the barium lanthanum zinc selenide BaLa2ZnSe5 in I4/mcm, No. 140 (on the lattice of BaLa2ZnS5) was studied in PBEsol (remark: doubtful), where its mean electronic relative permittivity equals 9.345 and its long-wavelength refractive index (mean over directions) equals 3.057.
Within PBEsol, Li5NaTePo2 in Imm2, No. 44 is found to have a mean electronic relative permittivity of 5.507 and a long-wavelength refractive index (mean over directions) of 2.347.